formula; theory; remark; result
MgGeN2(010)/AlGaN2(100) [wurtzite (11-20)] interface; r²SCAN+rVV10; -; "ideal work of separation (W_sep) 4.60 J m⁻²; shortest interfacial contact distance 1.86 Å; interfacial dipole energy -0.445 eV"
SrWO4(001)/Ge(100) interface; r²SCAN+rVV10; -; "ideal work of separation (W_sep) 0.644 J m⁻²; shortest interfacial contact distance 2.03 Å; interfacial dipole energy -1.53 eV"
TiN(100) on a SnO2(110) substrate; r²SCAN+rVV10 with HSE06 band edges; this method failed a lab check: a barrier's change between two metals on one substrate; "electron Schottky barrier -0.658 eV; hole Schottky barrier 3.51 eV"
SiO2(110) [I-42d]/ZnO(10-10) interface; r²SCAN+rVV10; -; "ideal work of separation (W_sep) 0.777 J m⁻²; shortest interfacial contact distance 1.65 Å; interfacial dipole energy 0.451 eV"